One H2O molecule in hydrogenated a-SiCN containing 39 atom % H (Si36N22C28H54 supercell) was studied in transition-state theory on r2SCAN on r2SCAN+rVV10 geometries (remark: not checked against measurements; the glass is a bond-switching model; for the intact gas, which may also react with the glass; uncertain by an order of magnitude or more; a real film may be far more permeable), where its lg P at 200 °C (permeability P in mol/(m·s·Pa), dilute permeant, median over 5 cells) equals -17.6 and its lg P at 400 °C (permeability P in mol/(m·s·Pa), dilute permeant, median over 5 cells) equals -16.7.
Within transition-state theory on r2SCAN+rVV10, one H2 molecule in SiO2 (amorphous, low density) (at the migration bottleneck of one glass model, inside a ring with 9 Si and 9 O members, centred 2.68 Å from the nearest atom before gas insertion, tightest contact 2.52 Å from guest H to host O) (remark: not checked against measurements; the glass is a bond-switching model; may be far too high, as there is hardly a barrier; one of the path's saddles is unconfirmed, so the barrier may be too low; uncertain by an order of magnitude or more; a real film may be far more permeable) is found to have a log₁₀[P/(mol m⁻¹ s⁻¹ Pa⁻¹)] (that cell, dilute gas, 25 °C) of -12.7, a log₁₀[P/(mol m⁻¹ s⁻¹ Pa⁻¹)] (that cell, dilute gas, 200 °C) of -12.4, a log₁₀[P/(mol m⁻¹ s⁻¹ Pa⁻¹)] (that cell, dilute gas, 400 °C) of -12.2 and a log₁₀[P/(mol m⁻¹ s⁻¹ Pa⁻¹)] (that cell, dilute gas, 900 °C) of -11.9.
Within transition-state theory on r2SCAN+rVV10, one NH3 molecule in borophosphosilicate glass (BPSG) with 3 B and 2 P atoms per 14 Si atoms (Si28B6P4O75 cell) (in the ring of 9 Si, 1 P and 10 O forming one cell's limiting constriction, whose centre lies 2.12 Å from the nearest atom of the undistorted network, shortest contact 1.93 Å for H···O) (remark: not checked against measurements; the glass is a bond-switching model; may hold only below about 10^-1 Pa; a lower path may be missing; uncertain by an order of magnitude or more; a real film may be far more permeable) is found to have a log₁₀[P/(mol m⁻¹ s⁻¹ Pa⁻¹)] (that cell, dilute gas, 25 °C) of -26.8.
Within transition-state theory on r2SCAN+rVV10, one Xe atom in hydrogenated amorphous silicon carbide (a-SiC:H, 42 at.% H, Si40C44H60 cell) (remark: not checked against measurements; the glass is a bond-switching model; uncertain by an order of magnitude or more; a real film may be far more permeable; in some cells the top is approximate, as no saddle converged) is found to have a lg P at 25 °C (permeability P in mol/(m·s·Pa), dilute permeant, median over 5 cells) of -77.0, a lg P at 200 °C (permeability P in mol/(m·s·Pa), dilute permeant, median over 5 cells) of -53.9 and a lg P at 400 °C (permeability P in mol/(m·s·Pa), dilute permeant, median over 5 cells) of -42.2.
Within transition-state theory on r2SCAN+rVV10, one HF molecule in amorphous organosilicate dielectric (SiCOH) containing one -CH3 group per silicon atom (simulated as Si22C22O33H66) (at the bottleneck of one simulation cell, centered 1.89 Å from the nearest atom of the unperturbed glass, shortest guest–host contact H···H 2.02 Å) (remark: not checked against measurements; the glass is a bond-switching model; a lower path may be missing; the top is approximate, as no saddle converged; uncertain by an order of magnitude or more; a real film may be far more permeable) is found to have a log₁₀[P/(mol m⁻¹ s⁻¹ Pa⁻¹)] (that cell, dilute gas, 200 °C) of -11.8 and a log₁₀[P/(mol m⁻¹ s⁻¹ Pa⁻¹)] (that cell, dilute gas, 400 °C) of -12.2.
Within transition-state theory on rev-vdW-DF2 on r2SCAN+rVV10 geometries, one Kr atom in amorphous SiO2 (OH/Si = 1/6, modeled as Si36O75H6) (remark: not checked against measurements; the glass is a bond-switching model; may hold only below about 10^5 Pa; uncertain by an order of magnitude or more; a real film may be far more permeable) is found to have a lg P at 25 °C (permeability P in mol/(m·s·Pa), dilute permeant, median over 5 cells) of -38.4.
Within transition-state theory on r2SCAN+rVV10, one NH3 molecule in amorphous carbon-doped silicon oxide (SiCOH) with a methyl/Si molar ratio of two thirds (represented by Si27C18O45H54) (at the bottleneck of one simulation cell, centered 1.74 Å from the nearest atom of the unperturbed glass, shortest guest–host contact H···H 2.08 Å) (remark: not checked against measurements; the glass is a bond-switching model; a lower path may be missing; the top is approximate, as no saddle converged; uncertain by an order of magnitude or more; a real film may be far more permeable) is found to have a log₁₀[P/(mol m⁻¹ s⁻¹ Pa⁻¹)] (that cell, dilute gas, 25 °C) of -17.4, a log₁₀[P/(mol m⁻¹ s⁻¹ Pa⁻¹)] (that cell, dilute gas, 200 °C) of -16.3 and a log₁₀[P/(mol m⁻¹ s⁻¹ Pa⁻¹)] (that cell, dilute gas, 400 °C) of -15.6.
One H2 molecule in vitreous AlN (at the migration bottleneck of one glass model, inside a ring with 4 Al and 4 N members, centred 1.72 Å from the nearest atom before gas insertion, tightest contact 1.65 Å from guest H to host N) was studied in transition-state theory on r2SCAN+rVV10 (remark: not checked against measurements; a learned potential made the glass; for the intact gas, which may also react with the glass; uncertain by an order of magnitude or more; a real film may be far more permeable), where its log₁₀[P/(mol m⁻¹ s⁻¹ Pa⁻¹)] (that cell, dilute gas, 25 °C) equals -65.3, its log₁₀[P/(mol m⁻¹ s⁻¹ Pa⁻¹)] (that cell, dilute gas, 200 °C) equals -46.2 and its log₁₀[P/(mol m⁻¹ s⁻¹ Pa⁻¹)] (that cell, dilute gas, 400 °C) equals -36.6.
Within transition-state theory on PBE0-D3(BJ) on r2SCAN+rVV10 geometries, one HF molecule in threefold-coordinated (sp²) amorphous BN (remark: not checked against measurements; the glass is a bond-switching model; for the intact gas, which may also react with the glass; may be too low, as a cell with no path isn't counted; uncertain by an order of magnitude or more; a real film may be far more permeable; in some cells the gas reacts beyond the saddle) is found to have a lg P at 200 °C (permeability P in mol/(m·s·Pa), dilute permeant, median over 2 cells) of -29.0 and a lg P at 400 °C (permeability P in mol/(m·s·Pa), dilute permeant, median over 2 cells) of -24.8.
Within transition-state theory on PBE0-D3(BJ) on r2SCAN+rVV10 geometries, one HCl molecule in a-C:H with 36 at.% H (modeled as C96H54) (remark: not checked against measurements; the glass is a bond-switching model; may hold only below about 10^4 Pa; for the intact gas, which may also react with the glass; uncertain by an order of magnitude or more; a real film may be far more permeable; in some cells a lower path may be missing) is found to have a lg P at 25 °C (permeability P in mol/(m·s·Pa), dilute permeant, median over 5 cells) of -52.5.
Within transition-state theory on r2SCAN+rVV10, one NH3 molecule in amorphous Si36F8O68 representing fluorosilicate glass (SiOF) with 7 at.% F (at the diffusion-path bottleneck for a single cell, surrounding ring of 10 Si and 10 O, nearest atom of the undisturbed glass 1.72 Å from the centre, closest gas–glass pair N–Si at 2.00 Å) (remark: not checked against measurements; the glass is a bond-switching model; uncertain by an order of magnitude or more; a real film may be far more permeable) is found to have a log₁₀[P/(mol m⁻¹ s⁻¹ Pa⁻¹)] (that cell, dilute gas, 200 °C) of -19.5, a log₁₀[P/(mol m⁻¹ s⁻¹ Pa⁻¹)] (that cell, dilute gas, 400 °C) of -18.4 and a log₁₀[P/(mol m⁻¹ s⁻¹ Pa⁻¹)] (that cell, dilute gas, 900 °C) of -17.2.
Within transition-state theory on r2SCAN on r2SCAN+rVV10 geometries, one NH3 molecule in non-crystalline SiBCN with 8 atom % H (represented by Si28B24N54C8H10) (remark: not checked against measurements; the glass is a bond-switching model; for the intact gas, which may also react with the glass; uncertain by an order of magnitude or more; a real film may be far more permeable; in some cells the gas only turns or shifts at the saddle, or the barrier is only a lower bound for its path, or a lower path may be missing, or counted from a lower form of the glass) is found to have a lg P at 200 °C (permeability P in mol/(m·s·Pa), dilute permeant, median over 5 cells) of -26.0 and a lg P at 400 °C (permeability P in mol/(m·s·Pa), dilute permeant, median over 5 cells) of -22.9.
Within transition-state theory on PBE0-D3(BJ) on r2SCAN+rVV10 geometries, one H2O molecule in amorphous Si-O-C network in which 9% of the atoms are C and none are H (model stoichiometry Si42C10O64) (remark: not checked against measurements; the glass is a bond-switching model; for the intact gas, which may also react with the glass; uncertain by an order of magnitude or more; a real film may be far more permeable; in some cells the gas only turns or shifts at the saddle, or the top is approximate, as no saddle converged) is found to have a lg P at 200 °C (permeability P in mol/(m·s·Pa), dilute permeant, median over 5 cells) of -16.4, a lg P at 400 °C (permeability P in mol/(m·s·Pa), dilute permeant, median over 5 cells) of -16.0 and a lg P at 900 °C (permeability P in mol/(m·s·Pa), dilute permeant, median over 5 cells) of -15.4.
One triplet O2 molecule in amorphous SiN:H network in which H makes up 20% of the atoms (Si44N62H26 cell) (one cell's bottleneck, 7 Si/7 N ring, center 1.92 Å from nearest undisplaced glass atom, min. contact O–H 2.18 Å) was studied in transition-state theory on r2SCAN+rVV10 (remark: not checked against measurements; the glass is a bond-switching model; the search can miss sites where the gas takes an electron or reacts; for the intact gas, which may also react with the glass; the gas is partly an ion, which semilocal DFT favours; uncertain by an order of magnitude or more; a real film may be far more permeable), where its log₁₀[P/(mol m⁻¹ s⁻¹ Pa⁻¹)] (that cell, dilute gas, 25 °C) equals -53.0, its log₁₀[P/(mol m⁻¹ s⁻¹ Pa⁻¹)] (that cell, dilute gas, 200 °C) equals -39.2 and its log₁₀[P/(mol m⁻¹ s⁻¹ Pa⁻¹)] (that cell, dilute gas, 400 °C) equals -32.1.
One N2 molecule in phosphosilicate glass with one P to eight Si (modelled as Si32P4O74) was studied in transition-state theory on r2SCAN+rVV10 (remark: not checked against measurements; the glass is a bond-switching model; uncertain by an order of magnitude or more; a real film may be far more permeable), where its lg P at 25 °C (permeability P in mol/(m·s·Pa), dilute permeant, median over 5 cells) equals -29.6, its lg P at 200 °C (permeability P in mol/(m·s·Pa), dilute permeant, median over 5 cells) equals -24.3, its lg P at 400 °C (permeability P in mol/(m·s·Pa), dilute permeant, median over 5 cells) equals -21.5 and its lg P at 900 °C (permeability P in mol/(m·s·Pa), dilute permeant, median over 5 cells) equals -18.6.
One H2O molecule in vitreous Al2O3 was studied in transition-state theory on r2SCAN on r2SCAN+rVV10 geometries (remark: not checked against measurements; a learned potential made the glass; for the intact gas, which may also react with the glass; may be too low, as a cell with no path isn't counted; uncertain by an order of magnitude or more; a real film may be far more permeable; in some cells the gas reacts beyond the saddle, or a lower path may be missing), where its log10 of the permeability in mol/(m s Pa) (dilute gas, 200 °C, median from one cell) equals -41.3 and its log10 of the permeability in mol/(m s Pa) (dilute gas, 400 °C, median from one cell) equals -33.8.